| Crystal | Case | Functional | Remark | Integrated IR absorption intensity per cell, polarised along the surface normal [km/mol] |
|---|---|---|---|---|
| hydroxylated α-cristobalite SiO₂(101) (single silanols, 4.9 OH/nm²) | band of the Si-O stretch of O bonded to Hf and Si (mixed with the Hf-O stretch of O bonded to Hf and Si; one mode per cell) at the reacting site after the step O-HfCl3* + H → O-HfCl2* + HCl (earlier: HfCl4 binds at O-H and loses Cl as HCl), lateral cell size 1.6 nm² | rev-vdW-DF2 | not checked against measurements; the product may have lower forms | 230 |